According to r2SCAN+D3(BJ)-ATM, Al4NP2As (space group Pmm2, orthorhombic) (remark: doubtful: it includes the strain energy of another functional's geometry) has an E_f of -0.70 eV atom⁻¹.

At the optB88-vdW level, Al2Ga3N4P (space group R3m, rhombohedral) (-1% isotropic strain within the (10-10) plane) shows an electronic DOS in a window of about ±0.2 eV centered on the Fermi energy of 0.061 states/eV per atom.